1. trigonal Lu$_{2}$H$_{2}$TeSe in P3m1, No. 156: vdW-DF-cx theoretical density 9.37 g/cm3, ΔE vs. competing phases 29 meV atom⁻¹
2. CsCl-type YAu: DFT-r2SCAN shear modulus μ 35 GPa, Young's modulus of elasticity 93 GPa